AlGa₃P₄ (#121) by r²SCANh => computed min. direct gap 2.39 eV, density 3.69 g/cm³, E_hull (compound itself excluded from the hull) 4 meV per atom
Ba₃Mg₈O₃₂P₈Y (#147) by r²SCAN0 => computed min. direct gap 1.78 eV, density 3.33 g/cm³, E_hull (compound itself excluded from the hull) 74 meV per atom